DFT results

formula	space group	theory	remark	result
SrAg₃Ga	I4mm	r2SCAN	-	VLT (10 nm film) 36 %; hyperbolic bandwidth 0.00 eV; average interband contribution to Im(ε) in the 800–2500 nm range 36
Zr₅Al₂Sn	I4/mcm	r2SCAN	-	ħω_p 2.41 eV; RMS Fermi velocity 2.61 ×10⁵ m/s; ρ·λ 23.5 ×10⁻¹⁶ Ω m²; minimum unscreened plasma frequency 2.29 eV; Drude plasma energy (maximum over directions) 2.46 eV; ρλ product along the best axis 22.5 ×10⁻¹⁶ Ω m²
SrCaCuTe₃	Cmcm	r²SCAN+rVV10	-	average Bader charge of Sr 1.49 e; average Bader charge of Ca 1.44 e; average Bader charge of Cu 0.17 e; average Bader charge of Te -1.03 e
CaSn₂Te₃	P-3m1	r²SCAN+rVV10	-	heat of formation -0.8 eV atom⁻¹
CaFeF6	P-1	r²SCAN+U	-	distance between the nearest iron and fluorine atoms 1.77 angstrom; distance between the nearest calcium and fluorine atoms 2.23 angstrom
PdRuO₄	P2₁/c	r²SCAN shifted to the HSE06 gap	-	refractive index n (λ → ∞) 4.42; high-frequency dielectric constant 19.6; refractive index n (λ = 589 nm) 3.41; double refraction at long wavelengths 0.307; birefringence value (Δn) at λ = 589 nm 0.270; photon energy at which the direct absorption coefficient reaches 1 μm⁻¹ 0.78 eV
CaPtGe₃	I4mm	r2SCAN	metallic, and in good metals electrons carry most of the heat	Pugh ratio (K/G) 3.28; speed of longitudinal sound waves 4.14 km/s; shear wave velocity 1.93 km/s; mean sound velocity vm 2.17 km/s; Debye temp. 239 K; κL,min 0.61 W/(m K)
Na₄U₃RuN₈	R-3m	HSE06	-	calculated energy band gap 1.3 eV
K₂LiTmCl₆	P2₁/c	r²SCAN+rVV10	-	hole mass 6° off the ab-plane normal 4.0 m_e; valence-band hole effective mass at an angle of 6° to a 5.9 m_e; b-axis hole mass mh,b 6.0 m_e
TlAuSnS3	P21/m	r²SCAN+rVV10	-	Tl-site Vzz -9.94 ×10²¹ V/m²; Tl quadrupolar asymmetry parameter ηQ 0.55; Sn-site Vzz -7.40 ×10²¹ V/m²; Sn quadrupolar asymmetry parameter ηQ 0.49
Y₃Sc₃CuTe₂	P-62m	r2SCAN	-	optical reflectivity R at 450 nm 39 %; optical reflectivity R at 550 nm 47 %; optical reflectivity R at 633 nm 47 %; optical reflectivity R at 650 nm 48 %
Na₄BaCl₆	Cmcm	r²SCAN+rVV10	-	calculated energy band gap 5.5 eV